Simulation summary

Ta<sub>5</sub>NbRu<sub>6</sub> in C2/m, neutral Ta vacancy (site 1 of 3), 24-site supercell by DFT (r2SCAN) => mean outward shift of the defect site's first shell of neighbours 0.072 Å, largest shift of a host atom 0.221 Å
CoPtNi<sub>3</sub> in R3m by EAM (force field) => volume 11.7 Å³ per atom
SrPdCuGe₂ in I4̄m2, (100) surface, 8.6 Å thick by DFT (r2SCAN) => mean distance to the nearest neighbour 2.590 Å, distance between the film's outermost nuclei 6.862 Å, shortest distance between two atoms 2.445 Å
TiMnCo<sub>4</sub> in F-43m, Cu at the Co position, substituted fraction x = 1/16 by DFT (r2SCAN) (remark: doubtful) => density of states within about 0.4 eV of the Fermi level 0.848 states/eV per atom, spin polarisation near the Fermi level -47.16 %, net spin moment of the cell 35.76 μB, largest spin moment on one atom 3.795 μB